formula	symmetry	system	functional	result	experiment
TiMo2C3	P6_3/mmc	spin-orbit: if heavy	phonons alone in r2SCAN, at 300 K	electron-phonon resistivity ρe-ph at T = 300 K 24.88 micro-ohm cm; r2SCAN electron mean free path at 300 K, including any spin-orbit correction 11.8 nm	-
NaZn2ScO4	R-3m	-	HSE06 hybrid DFT	calculated band-gap energy 3.79 eV	-
CoNiPt	Cmcm	-	DFT (PBEsol)	electrical resistivity due to phonon scattering at 300 K along the least resistive direction 3.01 micro-ohm cm; mean spin polarization of the phonon-limited electrical conductivity 82 %; magnitude of the average transport spin polarization (electron–phonon scattering only) 82 %; max. current spin polarization P_max over all directions (e–ph scattering only) 88 %	-
Ba2LaFeO6	Fm-3m	-	r2SCAN+U	shear modulus 59 GPa; Young's modulus (Y) 155 GPa	-
LuVNi2SnGe	P-4m2	-	HSE06 hybrid DFT	calculated band-gap energy 0.00 eV	-
ZnGaPS	R3m	temperature: 300, grain: 20	Boltzmann equation in r2SCAN	mean κ_lat at T = 300 K obtained by solving the phonon Boltzmann equation with r2SCAN force constants 31.24 W m-1 K-1; 300 K lattice thermal conductivity (LTC) in the lowest-κ direction from r2SCAN Boltzmann transport calculations 30.31 W m-1 K-1; κph anisotropy ratio (max/min, 300 K, r2SCAN-BTE) 1.09; r2SCAN BTE mode-averaged phonon linewidth normalized by frequency at 300 K 1.20 %; relative coherence contribution to the lattice thermal conductivity at 300 K (BTE, r2SCAN) 0.37 %; direction-averaged κL (r2SCAN, 300 K, 20 nm grains) 4.44 W m-1 K-1	-
LaCu2Ga8	I4/mmm	(103) surface	r2SCAN meta-GGA	vacuum work function 3.72 eV	-
CuS(0001) surface	R-3m	-	r2SCAN+D4	vacuum work function 5.75 eV	-
SrCu2Be	R-3m	-	r2SCAN meta-GGA	Allen-Dynes logarithmic average frequency ωln calculated with the r2SCAN functional 17.2 meV; clean-limit London penetration depth (r2SCAN) 39 nm; clean-limit coherence length (r2SCAN) 1270 nm; λ⟨ω²⟩ (r2SCAN) 301 meV²	-
CaSnO3	R-3	temperature: 300	Boltzmann equation in PET-MAD, on a structure that the potential relaxed and DFT didn't	average lattice thermal conductivity at 300 K from the Boltzmann transport equation with a machine-learned potential 11.65 W m-1 K-1; highest principal lattice thermal conductivity at 300 K from the Peierls–Boltzmann equation with a machine-learned force field 12.78 W m-1 K-1; smallest principal value of the MLIP-based BTE lattice thermal conductivity tensor at 300 K 9.38 W m-1 K-1; lattice thermal conductivity anisotropy ratio κ_max/κ_min at 300 K (BTE, machine-learned potential) 1.36; average lattice thermal conductivity without isotope scattering at 300 K from the Boltzmann transport equation with a machine-learned interatomic potential 11.83 W m-1 K-1; mean relative phonon linewidth at 300 K (BTE, machine-learning potential) 1.52 %	CaSnO3 (Pnma): thermal conductivity = 3.27 W/(m K) (ceramic, 318.7 K, sample density 5.08 g/cm3, water absorption 0.57%, longitudinal heat flow)
TlBO2	P41	-	r2SCAN meta-GGA	shear modulus 14 GPa; Young's modulus (Y) 34 GPa	-
Ge9O3N10	P2_1/m	-	r2SCAN meta-GGA	enthalpy of formation -0.47 eV atom⁻¹	-
Zn2(NH2)Br3	C2	-	HSE06 hybrid DFT	average volume per atom 22.5 Å³/atom	-
SiS2	Pna21	-	r2SCAN meta-GGA	calculated Eg (direct) 3.64 eV	-
Ti5MoGa2H2(001) surface	P4/mmm	-	r2SCAN meta-GGA	surface energy γ 2.09 J m⁻²	-
YGeSbO6	P312	temperature: 300	Boltzmann equation in PET-MAD, on a structure that the potential relaxed and DFT didn't	off-diagonal fraction κOD/κL at 300 K (phonon Boltzmann transport, MLFF) 1.65 %; relative contribution of four-phonon processes to the scattering of heat-carrying modes at 300 K, from the Boltzmann transport equation with a machine-learned potential 2.1 %; MFP below which phonons contribute 50% of κ_lat at 300 K (ML potential, BTE) 45.9 nm; κph(300 K) along a from Boltzmann transport with a machine-learned force field 15.17 W m-1 K-1; phononic thermal conductivity κph parallel to the crystallographic b axis at 300 K from the BTE with a machine learning potential (MLP) 15.17 W m-1 K-1; lattice thermal conductivity along [001] at 300 K obtained by solving the BTE with MLIP force constants 11.01 W m-1 K-1	-
ScOs4B4	I4_1/acd	-	DFT (PBEsol)	average volume per atom 11.3 Å³/atom	-
PdTe4	Pmna	-	r2SCAN+rVV10	ωp (E ∥ a) 3.14 eV; plasma energy along the b direction 2.36 eV; plasma energy along the c direction 3.40 eV; ħω_p (largest principal component) 3.40 eV	-
Ti2TaRe3	P4/mmm	-	r2SCAN meta-GGA	ρ_calc 15.02 g cm⁻³; decomposition energy ΔEd (compound minus competing phases) 23 meV per atom; atomization energy per atom 7.13 eV atom⁻¹; D(EF) 0.48 per eV per atom	-
NiGe	P4/nmm	-	r2SCAN meta-GGA	ρ_calc 8.41 g cm⁻³; atomization energy per atom 4.41 eV atom⁻¹; D(EF) 0.286 per eV per atom	-
ScTi4C4O	I4/mmm	spin-orbit: if heavy	phonons alone in r2SCAN, at 300 K	electron-phonon resistivity ρe-ph at T = 300 K 15.11 micro-ohm cm; r2SCAN electron mean free path at 300 K, including any spin-orbit correction 14.6 nm	-
Pd19Pt2Au6O30(100) surface	Immm	-	r2SCAN meta-GGA	surface energy γ 0.13 J m⁻²	-
K3TaNb2O6(BO3)2	Cm	(001) surface	r2SCAN meta-GGA	surface energy γ 0.74 J m⁻²	-
BaMgPt2O6	Cmcm	temperature: 300	Boltzmann equation in PET-MAD, on a structure that the potential relaxed and DFT didn't	off-diagonal fraction κOD/κL at 300 K (phonon Boltzmann transport, MLFF) 1.23 %; relative contribution of four-phonon processes to the scattering of heat-carrying modes at 300 K, from the Boltzmann transport equation with a machine-learned potential 6.4 %; MFP below which phonons contribute 50% of κ_lat at 300 K (ML potential, BTE) 55.6 nm; κph(300 K) along a from Boltzmann transport with a machine-learned force field 15.02 W m-1 K-1; phononic thermal conductivity κph parallel to the crystallographic b axis at 300 K from the BTE with a machine learning potential (MLP) 16.35 W m-1 K-1; lattice thermal conductivity along [001] at 300 K obtained by solving the BTE with MLIP force constants 4.18 W m-1 K-1	-
V3N	R-3c	-	r2SCAN meta-GGA	average volume per atom 11.3 Å³/atom	-
CaBi2O4	C2/c	-	r2SCAN meta-GGA	magnetic moment per atom 0.00 μB/atom	-
NaAgAl3Si	P4/nmm	spin-orbit: if heavy	phonons alone in r2SCAN, at 300 K	phonon-limited electrical resistivity at 300 K (r2SCAN, including any spin-orbit correction) 20.73 micro-ohm cm; r2SCAN electron mean free path at 300 K, including any spin-orbit correction 16.4 nm	-
Rb2WO2F4	P-1	-	r2SCAN meta-GGA	compression modulus 28 GPa	-
CaCuO2	P4/mmm	-	r2SCAN+U+rVV10	shear modulus 77 GPa; Young's modulus (Y) 196 GPa	-
HgCdGa	I4mm	-	r2SCAN+rVV10	calculated band-gap energy 0.00 eV	-
Ca4VO5	I4/m	-	r2SCAN+U	magnetic moment per atom 0.00 μB/atom	-
ordered Ga0.6Al1.4Se3	Cm	-	r2SCAN meta-GGA	magnetic moment per atom 0.00 μB/atom	-